Compound & Symmetry & Theory & Volume per atom [Å3/atom] \\
\hline
KNa3U2Se6 & C2/m & r2SCAN+rVV10 & 27 \\
BaPt4As6 & C2/c & r²SCAN & 20 \\